Calculations on alpha-ThSiO4 with a photodiode's simulation (drift-diffusion, with HSE06's gap and AMSET on r²SCAN's bands) yield a quantum efficiency at a wavelength of 248 nm of 0.00 %. With a photodiode's simulation (drift-diffusion, with HSE06's gap and AMSET on r²SCAN's bands), we obtain for edgarbaileyite (Hg6Si2O7) a quantum efficiency at a wavelength of 248 nm of 100 %. Calculations on CaGeO3 wollastonite (#2) (wavelength: 248, thickness: 2000, diameter: 50, bias: 3, gap: HSE06, bands: semilocal) with a photodiode's simulation (drift-diffusion, with HSE06's gap and AMSET on r²SCAN's bands) yield a quantum efficiency at a wavelength of 248 nm of 0.00 % and a η × f_3dB of 0.00 GHz.